At the r2SCAN level, Rh on W's site in WO3 in P21/c (remark: the spin is unsure) shows a Rh site-projected magnetic moment inside the PAW augmentation sphere, defect charge 0 of 1.20 Bohr magnetons, a Rh site-projected magnetic moment inside the PAW augmentation sphere, defect charge -1 of 0.90 Bohr magnetons and a Rh site-projected magnetic moment inside the PAW augmentation sphere, defect charge -2 of 0.47 Bohr magnetons.